Task: estimate the r²SCAN+rVV10 result for Zn(0001) on MgWO4(010) (wolframite structure) (remark: this method failed a lab check: a work of adhesion's change between two substrates).
Answer: work of separation 0.43 J/m², work of adhesion (at most twice the metal's surface energy) 0.43 J/m² and contact angle 105 degrees